First-principles data

When tetragonal ordered CeSeBr<sub>0.5</sub>Cl<sub>0.5</sub> in P-4m2 (+2% uniaxial strain along [001], other dimensions held) is calculated with PBEsol+SOC, the largest single-site spin moment (m<sub>max</sub>) is 0.878 Bohr magnetons and the largest magnitude of the atomic orbital moment μ<sub>L</sub> is 1.082 Bohr magnetons.

We ran GAM on CsMg3ZnPAs2 in Pmm2 (-1.5% biaxial strain in the (010) plane) (remark: doubtful) and found that its directional harmonic mean hole mass ⟨1/m<sub>h</sub>*⟩⁻¹ is 0.420 m₀.

We ran PBE+U on monoclinic CoPt<sub>3</sub>O<sub>4</sub> in Cc and found that its volume is 12.2 Å3/atom.

We ran GGA-PBEsol on tetragonal ordered SrZn<sub>2</sub>Ge<sub>0.5</sub>Si<sub>1.5</sub> in P-4m2 (-1% biaxial strain in the (001) plane) and found that its volume is 18.7 Å3/atom.

We ran r²SCAN on tetragonal SnCdAu<sub>2</sub>S<sub>4</sub> in I-42m (remark: doubtful) and found that its lattice parameter c is 11.51 angstrom.

When triclinic C<sub>28</sub>H<sub>24</sub>N<sub>2</sub>O<sub>4</sub>S<sub>4</sub> in P-1 (at 2 GPa) is calculated with r2SCAN+D3(BJ), the lattice constant a is 4.519 angstrom, the unit cell dimension b is 10.65 angstrom, the lattice parameter c is 12.27 angstrom, the D<sub>calc</sub> is 1.713 g/cm3, the average nearest-neighbor distance ⟨d<sub>NN</sub>⟩ is 1.201 angstrom and the shortest center-to-vertex distance in the H coordination polyhedron is 1.078 angstrom.

We ran PET-OMat-S (machine-learned potential) on tetragonal NiRh<sub>5</sub> in P4/mmm and found that its formation energy is 0.02 eV/atom.

We ran PET-OMat-S (machine-learned potential) on K2MnGeF6 in R-3 (+1% biaxial strain in the (0001) plane) and found that its volume is 16.4 Å3/atom.